DFT results

Formula	System	Theory	Remark	Vacancy-filling energy per H relative to H₂ gas, with charge 0 empty and 0 filled and the Fermi energy at the conduction-band minimum (negative if favorable) [eV]	Vacancy-filling energy per H relative to H₂ gas, with charge +2 empty and 0 filled and the Fermi energy at the conduction-band minimum (negative if favorable) [eV]
O vacancy occupied by two H atoms in amorphous InGaZnO₄ with a cooling rate of 270 K ps⁻¹	site average	HSE06	a learned potential made the glass; not checked against measurements	0.16	0.11